Calculated properties

When W4CoCu [R-3m] is calculated with PET-OMat-S (machine-learned potential), the minimum optical phonon frequency ω_min at the Γ point (imaginary modes negative) is -83.55 cm⁻¹.
When SiGe [P-3m1] (-4.5% uniaxial deformation along [0001]) is calculated with PET-OMat-S (machine-learned potential), the minimum optical phonon frequency ω_min at the Γ point (imaginary modes negative) is 61.93 cm⁻¹.